DFT results

When orthorhombic CaZnOSe (Cmc2₁) is calculated with r2SCAN meta-GGA, the G is 34.0 GPa, the elastic modulus is 87.7 GPa, the Poisson's ratio is 0.29, the density ρ is 4.38 g/cm^3, the B is 69.1 GPa and the universal anisotropy index A^U is 0.39.

We ran r2SCAN meta-GGA on monoclinic lanthanum magnesium germanide La₄Mg₇Ge₆ (C2/m) and found that its Drude plasma energy ħΩ_p is 1.78 eV, its RMS Fermi velocity is 3.13 ×10⁵ m/s, its λ × ρ0 is 52.6 ×10⁻¹⁶ Ω m², its smallest principal plasma frequency is 1.32 eV, its maximum plasma frequency is 2.21 eV and its electrical resistivity times electron mean free path (ρ·λ) for transport along the best axis is 35.7 ×10⁻¹⁶ Ω m².

We ran r2SCAN meta-GGA on PdSiS (Pca21) and found that its main component Vzz of the EFG tensor at Si is 1.62 ×10²¹ V/m², its EFG asymmetry parameter η at the Si site is 0.42, its main component Vzz of the EFG tensor at S is 3.32 ×10²¹ V/m², its EFG asymmetry parameter η at the S site is 0.08, its absolute value of the nuclear quadrupole coupling constant of sulfur is 5.57 MHz and its highest pure quadrupole resonance frequency of sulfur is 2.79 MHz.

We ran r²SCAN+rVV10 on monoclinic scandium vanadium telluride Sc₂VTe₄ (Cm) and found that its ratio of bulk modulus to shear modulus is 1.59, its longitudinal sound velocity is 4.04 km/s, its transverse speed of sound is 2.36 km/s, its mean sound velocity vm is 2.62 km/s, its ΘD is 259 K and its lower limit of lattice thermal conductivity is 0.54 W/(m K).

When BiCuO3 (P21/c) is calculated with r²SCAN shifted to the HSE06 gap, the principal refractive index at 589 nm (36° from a) is 2.95, the real part of the refractive index for E ∥ b at 589 nm is 3.09 and the n (λ = 589 nm, E at 48° to c) is 3.13.

We ran r2SCAN meta-GGA on cubic Ca₃Cu₆Zn₂ intermetallic (Im3̄m) and found that its unscreened Drude plasma energy is 4.34 eV, its lowest plasmon frequency is 11.61 eV, its negative of the ratio of the real to the imaginary part of the permittivity at 633 nm is 1.1, its solar absorptance of an opaque sample is 29 %, its T_vis of a 10 nm film is 42 % and its mean imaginary part of the interband dielectric function from 800 to 2500 nm is 34.

When orthorhombic Zr₃Pd₃In₂Al intermetallic (Amm2) is calculated with r2SCAN meta-GGA, the density of states at the Fermi level is 0.33 per eV per atom.

We ran r2SCAN meta-GGA on monoclinic BaCuBS₃ (C2/m) and found that its absolute value of the nuclear quadrupole coupling constant of copper is 53.3 MHz, its highest pure quadrupole resonance frequency of copper is 27.0 MHz, its main component Vzz of the EFG tensor at B is 2.64 ×10²¹ V/m², its EFG asymmetry parameter η at the B site is 0.23, its absolute value of the nuclear quadrupole coupling constant of boron is 2.59 MHz and its highest pure quadrupole resonance frequency of boron is 1.31 MHz.

We ran r²SCAN+rVV10 on rhombohedral TeSe₂ (R3̄m) and found that its band-gap shift per unit pressure is -143 meV/GPa, its theoretical volume deformation potential of the band gap aV is 3.80 eV, its theoretical rate of change of the minimum vertical gap with the natural logarithm of volume is 3.80 eV and its B is 26.5 GPa.

When rhombohedral BaSr₂Mg₂Ga₂ intermetallic (R3̄m) is calculated with r2SCAN meta-GGA, the atomic volume is 33 Å³ per atom.

When hexagonal zirconium molybdenum oxide Zr₉Mo₄O₃ (P6₃/mmc) is calculated with r2SCAN meta-GGA, the first-neighbor distance r(Zr–O) is 2.23 angstrom and the shortest Mo–Mo bond length is 2.67 angstrom.

We ran r2SCAN meta-GGA on monoclinic ZrTaNb₄ intermetallic (C2/m) and found that its imaginary part of the interband dielectric function at 3 eV is 17 and its imaginary part of the interband dielectric function at 5 eV is 18.

When Ba2HgB2S6 (C2/m) is calculated with r2SCAN meta-GGA, the atomic volume is 24 Å³ per atom.

When tetragonal Ti₂Ta₂In intermetallic (I4/mmm) is calculated with r2SCAN meta-GGA, the Drude plasma energy ħΩ_p is 4.46 eV, the RMS Fermi velocity is 3.92 ×10⁵ m/s, the λ × ρ0 is 10.1 ×10⁻¹⁶ Ω m², the smallest principal plasma frequency is 1.86 eV, the maximum plasma frequency is 5.30 eV and the electrical resistivity times electron mean free path (ρ·λ) for transport along the best axis is 7.23 ×10⁻¹⁶ Ω m².

We ran r²SCAN+rVV10 on orthorhombic lanthanum silver nitride La₃AgN (Pnma) and found that its average QTAIM atomic volume of La is 25.4 Å³, its average QTAIM atomic volume of Ag is 36.9 Å³ and its average QTAIM atomic volume of N is 15.7 Å³.

When trigonal potassium silver rhodium chloride K₂AgRhCl₆ (P3̄m1) is calculated with r²SCAN+rVV10, the main component Vzz of the EFG tensor at K is 0.73 ×10²¹ V/m², the EFG asymmetry parameter η at the K site is 0.00, the absolute value of the nuclear quadrupole coupling constant of potassium is 1.07 MHz, the highest pure quadrupole resonance frequency of potassium is 0.533 MHz, the main component Vzz of the EFG tensor at Ag is -3.25 ×10²¹ V/m² and the EFG asymmetry parameter η at the Ag site is 0.00.